Task: estimate the optB88-vdW result for In4NSbPAs (space group Cm) (uniaxial strain ε = +1.5% along [010]).
Answer: volume 26.7 Å3/atom